HISS predicts that V_O + N near the interface of amorphous HfO2 on single-layer WS2 (1.1 Å into the amorphous HfO2 from interface 1) (remark: one site in one model; the defect moves or rebonds away from this site; the same calculation in HSE06 missed its lab check) has a +3/+1 transition energy above the valence-band top of single-layer WS2 of 0.38 eV.